Simulation summary

crystal & space group & case & method & remark & result & lab value \\
\hline
F$_{6}$NbTi & Fm$\bar{3}$m & - & r²SCAN & - & largest local spin magnetic moment μ$_{spin}$ 1.192 μB & - \\
Sc3As2S & Immm & - & LDA & - & formation energy from the elements -1.77 eV/atom & - \\
LuN$_{3}$W & P2$_{1}$/m & - & PET-MAD-S 1.6 (machine-learned potential) & without LO-TO splitting & highest phonon wavenumber at q = 0 (without LO–TO splitting) 911 cm^-1 & - \\
Mo$_{4}$NbW & P$\bar{1}$ & - & LDA & - & calculated band gap 0.00 eV & - \\
Be$_{2}$V & P6$_{3}$/mmc & on the lattice of Be2Mo & GGA-PBEsol & - & mean density of states in a window of roughly ±0.4 eV centred on E$_{F}$ 0.867 states/eV per atom & - \\
CGeHfZr & P$\bar{6}$m2 & - & rev-vdW-DF2 & - & volume 16.1 Å3/atom & - \\
HfO$_{4}$Zr & Pc & - & revPBE0 & - & calculated band gap 6.38 eV & - \\
Fe$_{2}$TiZr & P4/mmm & - & GGA-PBEsol & doubtful & average electron speed at the Fermi level 2.461 10⁵ m/s & - \\
Ti$_{2}$V & P$\bar{3}$m1 & - & GGA-PBEsol & - & mean density of states in a window of roughly ±0.2 eV centred on E$_{F}$ 1.847 states/eV per atom; average electron speed at the Fermi level 2.284 10⁵ m/s; G$_{Hill}$ 30.30 GPa; Young's modulus (Voigt–Reuss–Hill average) 84.57 GPa; C$_{11}$ 178.2 GPa; C$_{12}$ 127.4 GPa & - \\
AgAsCa & P6$_{3}$mc & on the lattice of CaAgSb & HSE06 & - & calculated lowest direct bandgap 0.255 eV & - \\
CsGeI$_{6}$Sb & P312 & at 4 GPa & optB88-vdW & - & volume 39.6 Å3/atom & - \\
AlGaPoTe$_{4}$ & I$\bar{4}$ & - & PET-MAD-S 1.6 (machine-learned potential) & without LO-TO splitting & highest phonon wavenumber at q = 0 (without LO–TO splitting) 335 cm^-1 & - \\
K$_{2}$Na$_{2}$OSe & P4mm & - & r²SCAN & - & lowest optical phonon frequency at Γ (imaginary shown as negative) -33.34 cm^-1; mean electronic dielectric constant ε$_{∞}$ 3.372; n$_{∞}$ (orientational average) 1.836; double refraction (n$_{e}$ − n$_{o}$) 0.005 & - \\
LuS$_{2}$ & C2/m & - & HSE06 & - & calculated band gap 2.87 eV & - \\
ZnSc2Au & Fm-3m & - & LDA & - & formation energy from the elements -0.62 eV/atom & - \\
face-centered cubic Pt & - & - & GGA-PBEsol & - & mean density of states in a window of roughly ±0.2 eV centred on E$_{F}$ 1.790 states/eV per atom; average electron speed at the Fermi level 4.316 10⁵ m/s; polarization-averaged intraband plasma energy 8.908 eV; ⟨ρλ⟩ (orientational average) 3.433 10⁻¹⁶ Ω m² & plasma energy 6.6 eV (300 K, infrared Drude fit) \\